Calculated properties

- Si-site P at the junction of amorphous Ti₀.₅₀Si₀.₅₀ with Si (sample no. 7, layer 1, site no. 3, local environment: 4 Ti, 2 Si): HSE06 (VASP, unrelaxed) segregation energy from the bulk -1.21 eV, shift of the electron barrier -0.127 eV
- amorphous Ti₀.₅₀Si₀.₅₀ contact on Si (sample 17) with Se in place of the Si atom at site 8 in the film (adjacent to 7 Ti and 3 Si): PET-MAD (a learned potential, unrelaxed) segregation energy from the bulk -0.35 eV
- (202̄1) grain boundary in ruthenium doped substitutionally with oxygen at the site of large local atomic volume: PET-MAD (a learned potential) segregation energy per defect -0.314 eV, boundary energy 0.614 J/m², excess volume 0.695 Å
- a Σ13(320) grain boundary in Rh with N in hole 1: PET-MAD (a learned potential) segregation energy per defect -0.448 eV, boundary energy 1.14 J/m², excess volume 0.399 Å
- Σ = 17 (410) CSL boundary in copper whose loose site and tight site are each occupied by a substitutional sulfur impurity: PET-MAD (a learned potential, grain ang: 18, relaxed ang: 12) segregation energy per defect -0.811 eV, excess volume 1.44 Å
- O-to-O hopping of As around Si⁴⁺ in model A of the Si(111)–SiO₂ interface (site 1, Si–O–Si = 117° and 117°): PET-MAD (a learned potential) formation energy relative to the atom in crystalline Si 3.95 eV, energy change in the hop -0.120 eV
- In-for-Si substitution at plane 2, site 4 (4-fold coordinated by Si) in a-Ti₀.₃₃Si₀.₆₇-on-Si contact sample 3: r²SCAN volume added by the dopant 3.94 Å³, energy left once the dopant is taken out 0.0013 eV, volume change left once the dopant is taken out, in size 0.062 Å³
- O₂ on Pt(1 ML)/Ru(0001) with 1/4 ML O*: the mean of r²SCAN and BEEF-vdW O2 dissociation barrier 1.3 eV, O2 dissociative adsorption energy 0.634 eV, work function before O2 arrives 6.14 eV
- Ga_Si at the a-Ti₀.₅₀(Si,Ge)0.50/Si₀.₅Ge₀.₅ contact (sample 9, plane 1, site 1, neighbors: 1 Ti, 2 Ge, 2 Si): PET-MAD (a learned potential, unrelaxed) segregation energy from the bulk -0.342 eV
- interstitial Sb in the amorphous film of an a-Ti₀.₅₀Ge₀.₅₀/Ge contact (site 1, 3 Ti and 5 Ge neighbors, sample 1): r²SCAN (VASP, unrelaxed, k points: 4, spin orbit: False) segregation energy from the bulk 0.75 eV, shift of the electron barrier -0.0652 eV
- Cu Σ11(113) grain boundary with S at interstitial site 2 and O substituted at the tight site (2-fold supercell): r²SCAN segregation energy per defect -0.318 eV, boundary energy -0.125 J/m², excess volume 1.31 Å, specific resistance 1.586 fΩ m²
- a Σ3 twist (110) grain boundary in Cu with its roomy atom taken out: LDA (CP2K, unrelaxed, minimal basis) specific resistance 0.2488 fΩ m²
- S-doped Ru (101̄2) GB (substitutional, loose site, 2× cell): PET-MAD (a learned potential) segregation energy per defect -0.0357 eV, boundary energy 0.722 J/m², excess volume 0.589 Å
- As-on-Si defect in atomic layer 4 (site 6, next to 4 Si atoms) of the Si/amorphous Ti₀.₅₀Si₀.₅₀ junction, wide sample 6: r²SCAN (VASP, relaxed) segregation energy from the bulk -0.415 eV, shift of the electron barrier -0.384 eV, volume added by the dopant 1.18 Å³
- S hopping along Si²⁺-O-Si⁴⁺ at a Si(001)/SiO2 interface, model B (across 32: Si-O-Si 168°) at +6.0% strain: PET-MAD (a learned potential) energy change in the hop 0.464 eV, migration barrier 2.44 eV
- oxygen on Ag(111) at +1% strain: HSE06 (our DFT code) O adsorption energy at 1/4 ML 0.194 eV, change in work function at 1/4 ML 1.39 eV
- O hopping along Si³⁺-O-Si³⁺ at a Si(111)/SiO2 interface, model A (across 36: Si-O-Si 152°): PET-MAD (a learned potential) energy change in the hop -0.000122 eV, migration barrier 0.772 eV
- oxygen on a monolayer of Re on Os(0001) at +2% strain: PET-MAD (a learned potential) O adsorption energy at 1/4 ML -4.61 eV, O adsorption energy from 1/4 to 1/2 ML -4.61 eV, O adsorption energy from 1/2 to 1 ML -3.88 eV, upright O vibration at 1/4 ML 517 cm⁻¹
- (202̄3) grain boundary in Ru with a vacancy at the tight site: r²SCAN (our DFT code, on a learned potential's structure) specific resistance 0.6792 fΩ m²
- O_ads on Os/Pd(111) capped with one monolayer of Pt (strain = +3.5%): the mean of r²SCAN and BEEF-vdW O adsorption energy at 1/4 ML -1.03 eV, O adsorption energy from 1/4 to 1/2 ML -0.685 eV, O adsorption energy from 1/2 to 1 ML 0.245 eV, upright O vibration at 1/4 ML 390 cm⁻¹, energy of swapping the top two layers under oxygen -0.51 eV/atom
- Sb hopping along Si⁰-Si³⁺-O at a Si(110)/SiO2 interface, model A (entry 43: Si-Si 2.37 Å, Si-O-Si 145°) at -1.2% strain: r²SCAN (CP2K, relaxed) energy change in the hop 0.805 eV, migration barrier 0.818 eV
- S for Si in plane 1 (site 3, with 1 Hf and 4 Si as neighbours) at a contact of amorphous Hf0.50Si0.50 on Si, sample 4: r²SCAN volume added by the dopant -0.593 Å³, energy left once the dopant is taken out 0.00060 eV, volume change left once the dopant is taken out, in size 0.34 Å³
- As_Ge at the a-Ti₀.₅₀(Si,Ge)0.50/Si₀.₅Ge₀.₅ contact (plane 5, site 3, 3 Ge + 1 Si neighbours, sample 9): r²SCAN (VASP, relaxed) segregation energy from the bulk -0.229 eV, shift of the electron barrier -0.758 eV, volume added by the dopant 4.88 Å³
- oxygen on the (111) face of gold after a 30-langmuir dose of O₂ at 400 K: kinetic Monte Carlo on PET-MAD (a learned potential) oxygen coverage 0.001 ML
- Sb for Ge in plane 4 (site 4, with 3 Ge and 1 Si as neighbours) at a contact of amorphous Ti0.50(Si,Ge)0.50 on Si0.5Ge0.5, sample 4: PET-MAD (a learned potential, unrelaxed) segregation energy from the bulk -0.0705 eV
- O/Al/Hf/Al(111) at +8% strain: PET-MAD (a learned potential) O adsorption energy at 1/4 ML -5.64 eV, O adsorption energy from 1/4 to 1/2 ML -5.77 eV, O adsorption energy from 1/2 to 1 ML -6.28 eV, upright O vibration at 1/4 ML 270 cm⁻¹
- oxygen on +4.5%-strained Pt_ML/Os(0001): the mean of r²SCAN and BEEF-vdW O adsorption energy at 1/4 ML -0.836 eV, O adsorption energy from 1/4 to 1/2 ML -0.564 eV, O adsorption energy from 1/2 to 1 ML 0.479 eV, upright O vibration at 1/4 ML 413 cm⁻¹, energy of swapping the top two layers under oxygen 0.17 eV/atom
- Si atom jump along Si(0)–Si(2+)–O (entry 28, d(Si–Si) = 2.46 Å, θ(Si–O–Si) = 136°) in Si(111)/SiO₂ interface model A: r²SCAN (VASP, on a learned potential's structure, mesh: 2) formation energy relative to the atom in crystalline Si 2.20 eV, energy change in the hop 1.34 eV
- Si-site B at the junction of amorphous Ti₀.₃₃Si₀.₆₇ with Si (sample no. 3, layer 1, site no. 2, local environment: 1 Ti, 4 Si): a tunnelling model on r²SCAN (VASP, relaxed) log10 of the contact resistivity in Ω cm² -9.00
- O/Al/Ru/Al(111) at -4.8% strain: PET-MAD (a learned potential) O adsorption energy at 1/4 ML -5.31 eV, O adsorption energy from 1/4 to 1/2 ML -5.30 eV, O adsorption energy from 1/2 to 1 ML -5.82 eV, upright O vibration at 1/4 ML 442 cm⁻¹
- Σ5(310) Mo GB with S_i at site 3: LDA (Quantum ESPRESSO, on a learned potential's structure) segregation energy per defect -2.55 eV, boundary energy -0.887 J/m²
- Se hopping along Si²⁺-Si³⁺-O at a Si(001)/SiO2 interface, model B (entry 15: Si-Si 2.32 Å, Si-O-Si 138°) at -1.5% strain with charge +1: PET-MAD (a learned potential) energy change in the hop 3.34 eV, migration barrier 4.14 eV